rev-vdW-DF2 gives the reaction AlH2(acac)* → AlH(acac)* + H* on Al/Cu-terminated θ-CuAl2(101) (acac: acetylacetonate) (remark: this method puts whole depositions too far uphill) an energy change of the surface reaction, each species adsorbed on its own of -0.29 eV.

r2SCAN gives a substitutional Re impurity at the Al site in AlAs (remark: the spin is unsure) a no. of unpaired electrons for defect charge +2 of 2, a no. of unpaired electrons for defect charge +1 of 1, a no. of unpaired electrons for defect charge 0 of 0.0, a no. of unpaired electrons for defect charge -1 of 1, a Re local moment for q = +2 (PAW sphere) of 1.51 μB and a Re local moment for q = +1 (PAW sphere) of 0.79 μB.

rev-vdW-DF2 on r2SCAN+rVV10 geometries predicts that the reaction Zn-O + H2 → Zn-H + H-O of one molecule with one Zn-O bond in amorphous phase of Zn2SiO4 (one site picked for a low TS, d(Zn–O) = 3.4 Å, CN(attacked Zn) = 3 O, CN(leaving O) = 1 Si + 1 Zn, angles to the bond at O = 107°, 120°) (remark: the same calculation in r2SCAN+rVV10 missed its lab check on reaction energies; a learned potential made the glass; other bonds change too; the search is unsure in glasses with a metal; reducing the cations instead may be far more favourable; the attacked bond doesn't fully break; counted from a lower form of the glass) has a net reaction energy E_rxn (reference: molecule in vacuum and empty glass matrix, negative values favorable) of -0.01 eV.

r2SCAN predicts that an O atom (bonded to 2 In and 2 Zn; 3.30 Å from the defect) at an O vacancy (charge +2; the missing O was bonded to 1 In and 3 Zn; nearest metals Zn at 2.0 Å, Zn at 2.1 Å, Zn at 2.5 Å, In at 2.8 Å and In at 2.9 Å) in amorphous In-Zn-O with In:Zn = 1:2 (remark: such values missed their lab check; a learned potential made the glass; includes a lasting rearrangement of the glass) has a NQCC C_Q for ¹⁷O of -4.02 MHz and a quadrupole asymmetry parameter η of 0.54.

r2SCAN+rVV10 predicts that wurtzite GaN with Gd replacing Ga at the 180° domain wall on (21-30) (IDB* inversion domain boundary, kinks every 2½ unit cells, wall step by motion of these kinks, defect charge 0, 1 defect per 87 Å² of wall) (remark: not checked against measurements) has a defect–domain-wall binding energy (positive = attractive) of 0.141 eV and an abs(E_domain 1 − E_domain 2) of the defect of 0.000 eV.

r2SCAN gives an O atom (bonded to 2 Ga and 1 Zn; 2.57 Å from the defect) at an O vacancy with one H 3.9 Å away (charge -1; as H on metal; the missing O was bonded to 1 In, 2 Ga and 1 Zn; the metals nearest to the vacant site are Zn at 1.5 Å, Ga at 1.8 Å, Ga at 2.1 Å, Zn at 2.6 Å and In at 3.6 Å) in amorphous InGaZnO_x (In/Ga/Zn molar ratio 2/3/1) (remark: not checked against measurements; a learned potential made the glass; metals trap two of the electrons, and in HSE06 such forms are almost never as stable as charge +1; without the cell's charged background, about 0.2 eV higher per unit of positive charge; with the core hole its sign may differ) an O 1s BE shift (initial state only) vs. mean O BE of the defect-free film of 0.05 eV and a change in the atom's initial-state O 1s binding energy on introducing the defect of 0.28 eV.

transition-state theory with Eckart tunneling on ωB97M-V//ωB97X-D3(BJ) gives the gas-phase abstraction Cu(hfac)(cod) + OH → Cu(cyclo[CH2CH2CHCHCH2CHCHCH])(hfac) + H2O (cod: 1,5-cyclooctadiene, hfac: hexafluoroacetylacetonate) (remark: not checked against measurements; overstated, as the saddle lies below the reactants) a base-10 logarithm of the limiting high-pressure rate constant k∞ in cm³ molecule⁻¹ s⁻¹ at 100 °C of -9.3, a base-10 logarithm of the limiting high-pressure rate constant k∞ in cm³ molecule⁻¹ s⁻¹ at 200 °C of -9.3, a base-10 logarithm of the limiting high-pressure rate constant k∞ in cm³ molecule⁻¹ s⁻¹ at 300 °C of -9.6 and a base-10 logarithm of the limiting high-pressure rate constant k∞ in cm³ molecule⁻¹ s⁻¹ at 400 °C of -10.0.

DD-r2SCAN gives a substitutional Zn impurity at the Y site in cubic Y2O3 [Ia-3] (6-fold O-coordinated Y site, mean distance 2.28 Å, total magnetic moment 1 μB for q = 0 and 0 μB for q = -1) (remark: the same atoms are lower as another defect) a (0/−) defect level above the top of the valence band of 1.85 eV and a (0/−) defect level below the bottom of the conduction band of 4.97 eV.

HSE06 predicts that a substitutional Gd impurity at the Cd site in Mg3CdTe4 [P-43m] (chemically ordered alloy) (remark: a further charge may be stable; this method missed its lab check) has a maximum stable charge state of 1 e and a lowest stable charge state of 0.00 e.

RPBE//rev-vdW-DF2 gives the reaction NH3* + F* → NH2* + HF* on the Ir(100) surface (remark: a lower minimum lies just before the saddle) an activation barrier with respect to the separately adsorbed reactants of 0.83 eV.

r2SCAN predicts that cleavage along a (111) plane doped with Ag at Cu sites in Cu [Fm-3m] (Ag coverage 2.01 atoms nm⁻² or 1 per 9 primitive 1×1 cells of the plane, no net cell charge, cut through a 2.06 Å interlayer gap, Ag embedded in the bulk before separation) has a Bader charge on Ag of -0.18 e, a d_min(Ag-Cu) of 2.571 Å and an expansion perpendicular to the sheet of 0.06 Å.

DD-PBE0 on HSE06 geometries gives a substitutional W impurity at the Hf site neighboring a substitutional Si impurity at the Hf site in monoclinic HfO2 [P21/c] (charge 0, spin 1, about C1 symmetry, nucleus: Si with 4 O at 1.65 to 1.72 Å, part of the defect, 3.65 Å from the atom with the most spin) a ∫(ρ↑ − ρ↓) dV over the atom's Voronoi cell of 0.007 electrons.

r2SCAN predicts that a substitutional N impurity at the O site neighboring a substitutional Hf impurity at the La site in hexagonal La2O3 (charge 0, on the O site with 4 La at 2.37 to 2.45 Å, atom: N with 1 Hf at 1.96 Å and 3 La at 2.39 Å, part of the defect) has a net Bader charge on N in the ground state of -1.65 e.

rev-vdW-DF2 gives the surface reaction RuCl2(CO)3(ads) → RuCl2(CO)2(ads) + CO(ads) on Ru(0001) at an initial CO coverage of 7.9 nm⁻² (surface cell area 1.02 nm²) (remark: this method missed its lab check on clean surfaces' barriers) an activation energy (Ea) relative to the adsorbed reactant state of 0.42 eV, an apparent activation energy relative to the gas-phase reactant of -2.25 eV and a coverage-induced shift of the transition-state energy from its clean-surface value, both relative to the gas phase of 2.38 eV.

r2SCAN+rVV10 with HSE06 band edges gives interstitial Ru in zinc-blende CdTe [F-43m] (remark: a lower state may be missing) a maximum stable charge state of 2 e and a lowest stable charge state of 0.00 e.

LAK on r2SCAN geometries predicts that an In atom (bonded to 5 O; 3.69 Å from the defect) at an O vacancy holding two H (charge 0; as two H on metals; the missing O was bonded to 3 Ga; nearest metals Ga at 2.1 Å, Ga at 2.3 Å, Ga at 2.9 Å, Zn at 3.0 Å and Ga at 3.2 Å) in amorphous InGaZnO_x (In/Ga/Zn molar ratio 1/4/1) (remark: such values missed their lab check, which had only other elements; a learned potential made the glass; includes a lasting rearrangement of the glass) has a C_Q(¹¹⁵In) of -199 MHz.

r2SCAN+rVV10 gives an individual Ge atom on the (100) surface of W (remark: the slab's magnetism may be an artefact) a distance to the closest W atom at the energetically most favorable site of 2.61 Å, a zad − z_top(clean) at the lowest-energy site of 1.28 Å, a Bader charge in the most favourable adsorption site of -0.69 e and an absolute value of the Hirshfeld-projected spin moment on the adatom, most stable site of 0.00 μB.

LAK on r2SCAN geometries gives MgZnO2 (Pmc21) with Ce replacing 6.25% of the Zn atoms, i.e. 1.3×10²¹ Ce atoms per cm³ (long-range-ordered alloy, regularly spaced neutral dopants, constrained to the pristine r2SCAN cell, no SO coupling) (remark: not checked against measurements) a doped-to-undoped band velocity ratio at the Fermi surface, corrected for supercell band folding of 0.92, an unfolded-band spectral weight at kF of 84 %, a contribution of cerium orbitals to the band on the Fermi surface (FS) of 13 % and a projected weight of the undoped band on the atom to be replaced, at the Fermi surface of 2.0 %.

RPBE on rescaled r2SCAN geometries predicts that mode I cleavage on (101) in NbAl3 [I4/mmm] (D0₂₂, cleaved between planes 0.87 Å apart, Al-terminated on both sides) (remark: not checked against measurements; may be of another magnetic state) has a Griffith work of fracture after relaxation in a 1×1 in-plane cell (both fracture surfaces together) of 3.99 J m-2, an unrelaxed work of separation (both surfaces combined) of 4.10 J m-2 and a maximum traction under rigid separation (estimated at the r2SCAN peak-traction opening) of 24.6 GPa.

r2SCAN on HSE06 geometries predicts that a substitutional Mg impurity at the Si site neighboring a substitutional C impurity at the N site in beta-Si3N4 (charge 0, spin 1/2, on the N site with 3 Si at a mean 1.73 Å, about C1 symmetry, nucleus: N with 3 Si at 1.71 to 1.72 Å, 2.56 Å from the atom with the most spin) (remark: in a test radical the isotropic part was over 25% off the all-electron value) has an a_iso(¹⁴N) of 4.49 MHz and a ¹⁴N anisotropic hyperfine constant b (A∥ = a + 2b) of 2.82 MHz.

r2SCAN gives oxygen vacancy (V_O) close to the interface between amorphous La2O3 and amorphous HfO2 (within a-HfO2, 5.2 Å beyond interface 2, first shell of 3 Hf) (remark: one site in one model; includes a wider rearrangement of the stack; not converged with the cell's size; a lower structure may be missing; the same calculation in HSE06 missed its lab check) an effective correlation energy U for defect charge q = +1 of -0.35 eV.

HSE06 (relaxed in HSE06) predicts that H_O in a-SnZnO (Sn:Zn = 1:2) (remark: a learned potential made the glass; not checked against measurements; the RPA puts such levels lower in energy; some of its traps are shallow in r2SCAN, and may ionise in a larger cell) has a σ of ε(+1/-1) over sites of 0.34 eV and a standard deviation among sites of the charge-state transition level (+1/-1), after any energetically downhill hop in either charge state of 0.31 eV.

r2SCAN+rVV10//rev-vdW-DF2 predicts that the reaction Ni(acac)2* → Ni(acac)* + acac* on Ni/Si-terminated NiSi(111) precovered with 5.2 Cl per nm² (1.54 nm² cell, acac: acetylacetonate) (remark: the same calculation in rev-vdW-DF2 missed its lab check on clean surfaces' barriers; the layer rearranges into a higher form than its reference, and a lower one may exist; the search may have missed a lower arrangement of the layer; a lower path may have been missed; any barrier to entering the layer is left out; the saddle is mainly another motion than the bond's breaking; DFT didn't follow the whole path) has an apparent activation energy relative to the gas-phase reactant of -1.18 eV.

r2SCAN+rVV10//rev-vdW-DF2 predicts that SiH3SiHSiH3 adsorbed on Ru/Si-terminated CsCl-type RuSi(110) precovered with 7.2 Cl per nm² (0.97 nm² cell) (remark: the same calculation in rev-vdW-DF2 missed its lab check on clean surfaces; the surface itself rearranges; the layer rearranges into a higher form than its reference, and a lower one may exist; an adsorbate has partly split; an adsorbed state may be short-lived; a bond is so stretched that an adsorbate may be little more than its pieces; the clean surface was searched harder than the layer) has a weakening of adsorption relative to the clean surface (positive if weaker) of 1.75 eV.

r2SCAN on r2SCAN+rVV10 geometries gives the reaction Si-O + H2 → Si-H + H-O of one molecule with one Si-O bond in amorphous phase of ZrSiO4 (at the bond with the lowest TS energy found) (remark: barely checked against measurements; a learned potential made the glass; probably about 0.2 eV too low, to judge by coupled cluster on molecules; the search is unsure in glasses with a metal; the attacked bond doesn't fully break) an activation energy Ea from the lowest-energy pre-reaction state at the bond of 1.37 eV.

r2SCAN+rVV10//rev-vdW-DF2 gives the reaction Co(tmeda)Cl2* → Co(tmeda)Cl* + Cl* on Si-terminated CoSi2(111) precovered with 6.1 Co per nm² (1.49 nm² cell, tmeda: tetramethylethylenediamine) (remark: the same calculation in rev-vdW-DF2 missed its lab check on clean surfaces' barriers; the saddle has no imaginary mode on a rigid slab; the clean surface was searched harder than the layer; the clean surface's value is doubtful; it binds differently on the clean surface; the top lies below the separated reactants or products) a coverage-induced shift of the transition-state energy from its clean-surface value, both relative to the gas phase of -0.33 eV.

RPBE ΔSCF on r2SCAN+rVV10 geometries predicts that a Cl atom (bonded to Mo) of intact adsorbed MoOCl4 on adsorbate-free Co (0001) facet (adsorption density 1.19 nm⁻²) (remark: not checked against measurements; at best metastable, as a reacted form is lower; a charge-transfer final state, so the main line may lie higher) has a ΔBE(Cl 2p3/2) vs. Cl bonded to Mo in MoOCl4(g) (adsorbate-free surface work function Φ added) of -3.16 eV.

rev-vdW-DF2 predicts that C occupying an interstitial site under the (131) surface of TiSi2 in the C54 structure with mixed Si/Ti termination (axes chosen so that a < b < c, 1.4 carbon atoms per square nanometre, most stable site down to 2.15 Å below the surface) (remark: a host atom moved far off its site) has a C z-coordinate relative to the top atoms of the clean slab (positive towards vacuum) of -1.12 Å, a C–Si nearest-neighbour distance of 1.93 Å, a C–Ti nearest-neighbour distance of 2.35 Å and a Bader charge on C of -1.93 e.

optB88-vdW//rev-vdW-DF2 gives the reaction Al(acac)Cl* → AlCl* + acac* on Al/Cu-terminated η2-CuAl(001) (axes b < c < a) (acac: acetylacetonate) (remark: this method puts whole depositions too far uphill) an energy change of the surface reaction, each species adsorbed on its own of 1.19 eV.

r2SCAN ΔSCF on r2SCAN+rVV10 geometries gives a C atom (in C12H29O4Zr; bonded to H, O and 2 C; C-O 1.46 Å, C-C 1.51 Å) of reacted Zr(OiPr)4 (turned into C12H29O4Zr (with H from the slab, on O)) on silanol-terminated SiO2 (α-cristobalite, (101) face) with 4.9 single ≡Si–OH sites per nm² (adsorption density 0.61 nm⁻²) (remark: its lab check passed, but had no case like this; other products may be lower) a binding energy Eb of the carbon 1s level with respect to the vacuum level of the surface without adsorbates (calibrated to one measured line) of 292.00 eV.

r2SCAN+rVV10 gives the Ru/o-Hf0.5Zr0.5O2/Ru stack in short circuit ((111)-oriented Pca2_1 film, (0001)-oriented metal) (6 cation planes thick, ordered alloy, hcp Ru strained to fit the film, abrupt single-domain model, polarization counted from cubic fluorite, with Sc in place of all the outermost cations and 1/2 O removed for each outermost cation at its top interface, polarized toward the top interface, at the interface that the polarization points away from) (remark: not checked against measurements) an area-normalised count of contacts from film oxygen to electrode ruthenium of 11.0 per nm², a minimum O(film)–Ru(electrode) interatomic distance d_min of 1.98 Å, a ⟨d⟩ of O(film)–Ru(electrode) contacts of 2.18 Å, an area-normalised count of contacts from film zirconium to electrode ruthenium of 17.7 per nm², a minimum Zr(film)–Ru(electrode) interatomic distance d_min of 2.96 Å and a ⟨d⟩ of Zr(film)–Ru(electrode) contacts of 3.45 Å.

r2SCAN predicts that a Ge dangling bond (backed by two Si and one Ge) with added OH near the interface of SiO2 on relaxed Si0.25Ge0.75(001) (located in Si0.25Ge0.75, interface 1 at a distance of 0.9 Å) (remark: one site in one model; the site was built around H, so may be tight; a lower structure may be missing; not checked against measurements) has a passivation reaction energy (exothermic negative), exchanging atoms with O2 and H2 gas molecules, Fermi level at mid-gap of Si0.25Ge0.75 of -3.32 eV and a passivation energy ΔE_pass with H2O as precursor and 1/2 H2 as by-product (negative = exothermic), EF at midgap of Si0.25Ge0.75 of -0.83 eV.